Simulation summary

transition-state theory on rev-vdW-DF2//r²SCAN+rVV10 (no better than guessing on published processes) predicts that the initial uptake of tricarbonyl(2,3-dimethylbutadiene)ruthenium after the inhibitor ethanol (100 Pa; a full layer wherever it stays) on bare (100)-oriented TiN relative to amorphous Si$_{3}$N$_{4}$ with surface group densities of 4.3 nm⁻² for NH$_{2}$ and 4.3 nm⁻² for NH (10 Pa precursor partial pressure) (remark: this method missed its lab check on sticking probabilities; first steps on ideal surfaces, not a film's selectivity; one patch of a glass that a learned potential made; the limits are for a further step that takes 1 s or no time; the slab has a lower form; this approach missed its lab check on selectivity; uptake on Si3N4 is rough; uptake on TiN(100) is rough) has a lower limit of the base-10 logarithm of the rate of uptake on TiN(100) relative to that on Si$_{3}$N$_{4}$ at 150 °C of -16.2, a lower limit of the base-10 logarithm of the rate of uptake on TiN(100) relative to that on Si$_{3}$N$_{4}$ at 250 °C of -16.1, a lower limit of the base-10 logarithm of the rate of uptake on TiN(100) relative to that on Si$_{3}$N$_{4}$ at 350 °C of -16.1, an upper bound of the log10 uptake-rate ratio of TiN(100) to Si$_{3}$N$_{4}$ at 150 °C of -10.9, an upper bound of the log10 uptake-rate ratio of TiN(100) to Si$_{3}$N$_{4}$ at 250 °C of -9.3 and an upper bound of the log10 uptake-rate ratio of TiN(100) to Si$_{3}$N$_{4}$ at 350 °C of -8.2.